DFT results

PtF5 (space group C2/c) by r2SCAN+rVV10 shifted to the HSE06 gap → theoretical blueshift of the absorption onset from the bandgap 0.11 eV, direct absorption edge (α = 10 μm⁻¹) 2.28 eV, direct-transition absorption coefficient α(589 nm) 0.94 per μm, limiting efficiency of a 0.5-micrometre-thick solar cell based on the direct absorption spectrum 19.6 %